Calculated properties

Ti3Ir (Immm) by HSE06 -> K$_{0}$ 178 GPa